DFT results

the gas-phase reaction MnCl(CO)5 → MnCl(CO)4 + CO was studied in ωB97M-V//PBE0-D3(BJ) (remark: this method missed its lab check), where its bond dissociation enthalpy at 298 K equals 106.2 kJ mol⁻¹, its ΔG (298 K, 1 bar) equals 57 kJ mol⁻¹, its ΔG (500 K, 1 bar) equals 23 kJ mol⁻¹ and its ΔG (700 K, 1 bar) equals -11 kJ mol⁻¹.
Within ωB97M-V//PBE0-D3(BJ), the gas-phase reaction Ni(PMe3)3 → Ni(PMe3)2 + PMe3 (remark: this method missed its lab check) is found to have a bond dissociation enthalpy at 298 K of 130.5 kJ mol⁻¹, a ΔG (298 K, 1 bar) of 85 kJ mol⁻¹, a ΔG (500 K, 1 bar) of 51 kJ mol⁻¹ and a ΔG (700 K, 1 bar) of 18 kJ mol⁻¹.